DFT results

Au6 Mn2 Pd3 [C2/m, monoclinic], (0 0 1) face, slab thickness = 9.8 Å | WC | work function φ: 4.9 eV
K2 Na2 S1 Se1 [P4mm, tetragonal], neutral S vacancy, periodic cell with 48 atoms | DD-r2SCANH | computed highest occupied to lowest unoccupied eigenvalue gap: 2.417 eV
BaNbRhAs2 [I-4m2], (100) surface, 8.2 Å film | GGA-PBEsol | surface formation energy: 1.2 J m⁻²
Au1 C2 Cs1 [P4/mmm, tetragonal], (1 1 0) face, slab thickness = 10.0 Å | HSE | computed band gap: 2.8 eV
alpha-Y2NCl3, substitutional S impurity at the Cl site (3-fold site), on 1 of 12 sublattice sites | GGA-PBEsol | substitution energy E_sub: 2.8 eV
Au4 Cr1 [I4/m, tetragonal] | PET-OMat-S (machine-learned potential) | volume per atom: 17 Å³ per atom
Nb1 O8 V3 [Cm, monoclinic], substitutional Fe impurity at the vanadium site (site 2 of 3), 16.7% Fe doping | HSE (remark: doubtful: the cell isn't fully relaxed) | N(E) within ~0.4 eV of EF: 0.003 states/eV per atom | total spin moment per cell: 9 μB | maximum site-projected spin moment: 3.456 μB
Ba3 Ir1 O6, (010)-oriented film, ≈12-Å-thick layer, indices in the ordered crystal's lattice basis | GGA-PBEsol (remark: not the ground state) | N(E) within ~0.2 eV of EF: 0.321 states/eV per atom | degree of spin polarisation around EF: 8.96 % | maximum site-projected spin moment: 1.204 μB
Cr1 Si1 [P4/nmm, tetragonal], (0 0 1) face, slab thickness = 10.3 Å | SCAN+rVV10 | N(E) within ~0.2 eV of EF: 0.532 states/eV per atom | degree of spin polarisation around EF: 19.11 % | maximum site-projected spin moment: 3.102 μB
Cu2 Mg1 Y1 [Fm-3m, cubic] | HSE (remark: doubtful: the k-mesh, or the interpolation on it, may be too coarse) | N(E) within ~0.4 eV of EF: 0.623 states/eV per atom
C3 Ge2 Si7 [Cm, monoclinic] | PET-OMat-S (machine-learned potential) | volume per atom: 15 Å³ per atom
NiO2 [P63mc], sheet, 3 layers | HSEsol | ionization potential: 9.7 eV
Mg5 Sc3 [Cmmm, orthorhombic], substitutional Nb impurity at the Sc site (14-fold site), on 1 of 12 sublattice sites | optPBE-vdW (remark: doubtful: it includes the strain energy of another functional's geometry) | substitution energy E_sub: 1.2 eV
Cs2 Ge1 Se4 Sn1 Sr1 [Cm, monoclinic] | GGA-PBEsol | mixing energy relative to Cs2SrSn2Se4 and Cs2SrGe2Se4 in the C2/m structure: -3.901 meV/atom
Nb1 Ru4 Y3 [P4/mmm, tetragonal] | r2SCAN+rVV10 | N(E) within ~0.4 eV of EF: 0.470 states/eV per atom
Ag2 Au3 In1 [P2/m, monoclinic] | GGA-PBEsol | heat of formation: -0.1 eV atom⁻¹
Se2 Ta1, neutral Se-on-Ta antisite defect in a sheet, supercell size: 36 atoms, chemical potential limit: Se-rich | GGA-PBEsol | energy of formation: 0.8 eV
Bi1 Sn3 Te4 [R-3m, rhombohedral], (10-10) face, slab thickness = 5.3 Å | r²SCAN | N(E) within ~0.2 eV of EF: 0.271 states/eV per atom
Hf2 S7 Se3 Zr3 [Cm, monoclinic] | r2SCAN+rVV10 (remark: doubtful) | electron band mass: 0.63 m0
Cl6 Ge1 Li2 Pb1 [R3, rhombohedral] | r2SCANh | computed band gap: 4.5 eV
InAlN2 [Cm], Si substituting for N (site 2 of 6), 1 in 16 | r²SCAN | lattice parameter along the a axis: 10.90 Å | cell length b: 6.652 Å | c-axis lattice parameter: 7.980 Å | avg. dopant–NN distance (4 neighbors): 2.334 Å | volumetric strain based on volume per atom: 4.490 %
ZrVTe4 [P2/m], sheet, 2 layers | HSE06+D3(BJ) | total magnetic moment per atom: 0.3 μB/atom
Ru2IrCuAl4 [P4/mmm], neutral Cu-on-Ru antisite (site 2 of 2), 32-atom cell, from the pure elements | MACE-MPA-0 (machine-learned potential) | energy of formation: 1.3 eV
F1 O3 Sc1 Sr2 [P4/nmm, tetragonal] | SOGGA | hole eff. mass (directional harmonic avg.): 1.662 m0